First-principles data

r2SCAN meta-GGA predicts that Pd8AgAl2 (space group Immm) has a Pd 4d PDOS at E$_{F}$ (states/eV/Pd atom) of 0.36, an Ag 4d PDOS at E$_{F}$ (states/eV/Ag atom) of 0.11 and an Al 3p PDOS at E$_{F}$ (states/eV/Al atom) of 0.31.
r2SCAN meta-GGA gives Rb2AuH3 (space group C2/c) a m$_{e}$* of 0.50 m_0.
r²SCAN+U predicts that BaNpO3 (space group Pm-3m) has a V/N of 17.5 Å³ per atom.
r²SCAN+U+rVV10 gives K3Mn2Cl9 (space group C2/c) a calculated minimum direct band gap of 0.60 eV.